Cu2CdSiSe3Te [Cm], (010) surface, 12.3 Å film; HSE06 hybrid DFT; surface energy γ 0.4 J/m²
PtCoLa2Ge4(010) surface [Amm2], film thickness 6.4 Å; GGA-PBEsol; surface energy γ 1.4 J/m²